Simulation summary

hexagonal gallium nitride, manganese substitutional on gallium paired with a fluorine substitutional on nitrogen (MnGa–FN), charge +2, spin 2, about Cs symmetry, nucleus: Ga with 4 N at 1.93 to 1.98 Å, 3.13 Å from the atom with the most spin, mean of 2 alike; HSE (remark: the isotropic part lacks core polarization); isotropic ⁶⁹Ga hyperfine coupling a: 9.20 MHz; axial ⁶⁹Ga hyperfine coupling b (A∥ = a + 2b): 0.66 MHz
beta-gallium oxide (space group C2/m), lithium substitutional on gallium paired with a chlorine substitutional on oxygen (LiGa–ClO), charge 0, spin 1/2, on the Ga site with 4 O at a mean 1.84 Å and the O site with 3 Ga at a mean 1.91 Å, about C1 symmetry, nucleus: Ga with 4 O at 1.83 to 1.86 Å, 3.28 Å from the atom with the most spin; HSE (remark: the isotropic part lacks core polarization); isotropic ⁶⁹Ga hyperfine coupling a: -19.1 MHz; axial ⁶⁹Ga hyperfine coupling b (A∥ = a + 2b): 0.47 MHz